{"formula": "tetragonal MgZn4Te5", "sg": "I-4", "xc": "hybrid DFT (HSE06)", "computed energy band gap [eV]": 2.36}
{"formula": "hexagonal ThAl2", "sg": "P63/mmc", "xc": "r2SCAN+rVV10", "computed energy band gap [eV]": 0.00}
{"formula": "tetragonal SnSiS4", "sg": "I-4", "xc": "hybrid DFT (HSE06)", "computed energy band gap [eV]": 3.38}
{"formula": "triclinic Y24Cu7CoO48", "sg": "P-1", "xc": "r2SCAN+U", "computed energy band gap [eV]": 1.07}
{"formula": "hexagonal Sc2BiTe", "sg": "P63/mmc", "xc": "r2SCAN+rVV10", "computed energy band gap [eV]": 0.00}
{"formula": "Ca4TiN4", "sg": "P-1", "xc": "hybrid DFT (HSE06)", "computed energy band gap [eV]": 2.51}
{"formula": "triclinic LiAg7Cd4Si4S16", "sg": "P1", "xc": "r2SCANh", "computed energy band gap [eV]": 2.32}
{"formula": "La3Ga5ZrO14", "sg": "P321", "xc": "hybrid DFT (HSE06)", "computed energy band gap [eV]": 5.64}